DFT results

formula  space group  system  theory  calculated absorption onset offset E_onset − E_g including SOC [eV]  variation of the optical absorption onset with polarisation (SOC included) [eV]  absorption coefficient α at λ = 589 nm (SOC included) [per μm]  maximum theoretical photovoltaic efficiency of a 500 nm thick absorber layer including spin-orbit coupling [%]  n(589 nm) with SOC  birefringence at 589 nm with SOC
GeSe  Cmcm  gap: own, wavelength: 589, thickness: 500  an independent-particle absorption spectrum with spin-orbit coupling (PBE, with r2SCAN+rVV10's shift)  0.40  0.31  114.73  10.7  5.01  1.618